{"formula": "amorphous SiO2 with 4.1 OH per nm²", "case": "reaction O-[C4H12NSi]* + TiCl4 → O-TiCl3* + [C4H12NSi]Cl at a full inhibitor layer of bis(dimethylamino)dimethylsilane (bound by SiMe2(NMe2)2 + H* → SiC4H12N* + C2H7N; 2.1 per nm²), less one molecule per cell,, 1.45 nm² cell", "xc": "r2SCAN+rVV10", "remark": "not checked against measurements; one patch of a glass that a learned potential made; the reference layer relaxed to a lower form; the slab has a lower form", "E_TS − E(separated reactants) [eV]": 1.27, "activation barrier from the adsorbed state [eV]": 1.82, "energy of the adsorbed products relative to the separated reactants [eV]": 0.09, "reaction energy between isolated reactants and isolated products [eV]": 0.44}
{"formula": "clean W(110) surface", "case": "reaction [C5H7O2]* + Hf(MeCp)2Me(OMe) → Me* + [C5H7O2]Hf(MeCp)2(OMe)* (Hf(MeCp)2Me(OMe) = methoxo(methyl)bis(methylcyclopentadienyl)hafnium) at a full inhibitor layer of acetylacetone (enol) (bound by Hacac → C5H7O2* + ½ H2; 2.7 per nm²), 1.48 nm² supercell", "xc": "rev-vdW-DF2//r2SCAN+rVV10", "remark": "not checked against measurements; an unconfirmed saddle", "E_TS − E(separated reactants) [eV]": 2.25, "activation barrier from the adsorbed state [eV]": 2.93}
{"formula": "amorphous HfO2 with 6.7 OH per nm²", "case": "reaction [C4H10O3P]H* + HfCl4 → [C4H10O3P]HfCl3* + HCl at a full inhibitor layer of butylphosphonic acid (bound by BuPO3H2 + OH* → PC4H10O3* + H2O; 3.3 per nm²), 1.19 nm² cell", "xc": "ωB97M-V//r2SCAN+rVV10", "remark": "not checked against measurements; an unconfirmed saddle; one patch of a glass that a learned potential made", "E_TS − E(separated reactants) [eV]": -0.94, "activation barrier from the adsorbed state [eV]": 0.63}
{"formula": "amorphous Al₂O₃ surface with an OH density of 7.2 nm⁻²", "case": "reaction O-[C3H9Si]* + Mo(MeCp)(CO)2(NO) → O-Mo(CO)2(NO)* + [C3H9Si]MeCp (Mo(MeCp)(CO)2(NO) = dicarbonyl(methylcyclopentadienyl)(nitrosyl)molybdenum) at a full inhibitor layer of (dimethylamino)trimethylsilane (bound by SiMe3(NMe2) + H* → SiC3H9* + C2H7N; 2.7 per nm²), 1.11 nm² supercell", "xc": "HSE06-D3(BJ)//r2SCAN+rVV10", "remark": "not checked against measurements; one patch of a glass that a learned potential made; the slab has a lower form", "E_TS − E(separated reactants) [eV]": 2.55, "activation barrier from the adsorbed state [eV]": 3.36, "energy of the adsorbed products relative to the separated reactants [eV]": 1.43, "reaction energy between isolated reactants and isolated products [eV]": 2.46}
{"formula": "hydroxylated monoclinic ZrO₂ (1̄11) surface with a bridging OH density of 4.5 nm⁻²", "case": "reaction O-H* + HfCl4 → O-HfCl3* + HCl at a full inhibitor layer of (dimethylamino)trimethylsilane (bound by SiMe3(NMe2) + H* → SiC3H9* + C2H7N; 3.0 per nm²), 1.33 nm² supercell", "xc": "r2SCAN+rVV10", "remark": "not checked against measurements; a higher saddle may lie on the way; from a constrained structure, not a true saddle; the true top may be higher", "E_TS − E(separated reactants) [eV]": 0.69, "activation barrier from the adsorbed state [eV]": 1.03, "inhibitor-induced shift in transition-state energy (inhibited minus uninhibited surface, each at its best site) [eV]": 3.05}
{"formula": "clean Ru(0001) surface", "case": "reaction [C6H13S]* + Ru(EtCp)2 → EtCp* + [C6H13S]Ru(EtCp) (Ru(EtCp)2 = bis(ethylcyclopentadienyl)ruthenium) at a full inhibitor layer of hexanethiol (bound by HexSH → C6H13S* + ½ H2; 5.7 per nm²), 1.57 nm² supercell", "xc": "r2SCAN+rVV10", "remark": "not checked against measurements; an inhibitor lifts off the surface, over an unknown barrier; from a constrained structure, not a true saddle", "E_TS − E(separated reactants) [eV]": 6.42, "activation barrier from the adsorbed state [eV]": 6.83}
{"formula": "clean Cu(111) surface", "case": "reaction Ru(EtCp)2 → C14H17Ru* + H* (by C-H scission; Ru(EtCp)2 = bis(ethylcyclopentadienyl)ruthenium) at a full inhibitor layer of HCOOH (bound by HCOOH → CHO2* + ½ H2; 6.7 per nm²), 1.48 nm² supercell", "xc": "rev-vdW-DF2//r2SCAN+rVV10", "remark": "not checked against measurements; an unconfirmed saddle; the inhibitors move aside, over an unknown barrier", "E_TS − E(separated reactants) [eV]": 1.86, "activation barrier from the adsorbed state [eV]": 2.71, "inhibitor-induced shift in transition-state energy (inhibited minus uninhibited surface, each at its best site) [eV]": 1.52}
{"formula": "bare TiN(100)", "case": "reaction Ru(chd)(CO)3 → Ru(chd)(CO)2* + CO* (Ru(chd)(CO)3 = tricarbonyl(1,3-cyclohexadiene)ruthenium) at a full inhibitor layer of butanethiol (bound by BuSH → C4H9S* + ½ H2; 5.6 per nm²), less one molecule per cell,, 1.78 nm² cell", "xc": "rev-vdW-DF2//r2SCAN+rVV10", "remark": "not checked against measurements; from a constrained structure, not a true saddle; the inhibitors move aside, over an unknown barrier; the reference layer relaxed to a lower form; the true top may be higher", "E_TS − E(separated reactants) [eV]": 2.30, "activation barrier from the adsorbed state [eV]": 2.74, "inhibitor-induced shift in transition-state energy (inhibited minus uninhibited surface, each at its best site) [eV]": 2.76}
{"formula": "a-Si₃N₄ with 4.3 NH₂/nm² and 4.3 NH/nm²", "case": "reaction Ru(dmbd)(CO)3 → RuC9H10O3(NH2)* (in which the surface's Si-N bond parts, with what it took from the surface in brackets; Ru(dmbd)(CO)3 = tricarbonyl(2,3-dimethylbutadiene)ruthenium) at a full inhibitor layer of acetylacetone (enol) (bound by Hacac + NH2* → C5H7O2* + NH3; 3.4 per nm²), 1.16 nm² supercell", "xc": "optB88-vdW//r2SCAN+rVV10", "remark": "not checked against measurements; from a constrained structure, not a true saddle; its edge-sharing tetrahedra may be unusually reactive; one patch of a glass that a learned potential made; other bonds change too; the slab has a lower form", "E_TS − E(separated reactants) [eV]": 3.37, "activation barrier from the adsorbed state [eV]": 4.14, "inhibitor-induced shift in transition-state energy (inhibited minus uninhibited surface, each at its best site) [eV]": 2.52}
{"formula": "clean Mo(110) surface", "case": "reaction Mo(PhEt)2 → C16H19Mo* + H* (by C-H scission; Mo(PhEt)2 = bis(ethylbenzene)molybdenum) at a full inhibitor layer of (dimethylamino)trimethylsilane (bound by SiMe3(NMe2) → SiC5H14N* + ½ H2; 2.0 per nm²), 1.54 nm² supercell", "xc": "optB88-vdW//r2SCAN+rVV10", "remark": "not checked against measurements; a structure isn't fully relaxed; an unconfirmed saddle", "E_TS − E(separated reactants) [eV]": 0.57, "inhibitor-induced shift in transition-state energy (inhibited minus uninhibited surface, each at its best site) [eV]": 3.44}
{"formula": "low-k organosilicate glass (SiCOH) with a 1:1 CH3:Si ratio (Si₂₂C₂₂O₃₃H₆₆ supercell)", "case": "reaction Si-O + HBr → Si-Br + H-O of one molecule with one Si-O bond, at one 1.64 Å bond picked for a low transition state, with the attacked Si bonded to O at 1.61, O at 1.64, O at 1.64 and C at 1.84 Å, and the leaving O to 2 Si at an angle of 127° to the bond", "xc": "PBE0-D3(BJ) on r2SCAN+rVV10 geometries", "remark": "barely checked against measurements; the glass is a bond-switching model; probably about 0.2 eV too low, to judge by coupled cluster on molecules", "TS energy (relative to the isolated molecule and bare glass) [eV]": 0.86, "activation energy relative to the molecule's lowest-energy state next to the bond [eV]": 1.37}
{"formula": "amorphous GeO2", "case": "reaction Ge-O + H2O → Ge-OH + H-O of one molecule with one Ge-O bond, at one 1.75 Å bond picked as typical, with the attacked Ge bonded to 4 O, and the leaving O to 2 Ge at an angle of 122° to the bond", "xc": "r2SCAN on r2SCAN+rVV10 geometries", "remark": "barely checked against measurements; a learned potential made the glass; probably about 0.2 eV too low, to judge by coupled cluster on molecules; the attacked bond doesn't fully break", "TS energy (relative to the isolated molecule and bare glass) [eV]": 0.98}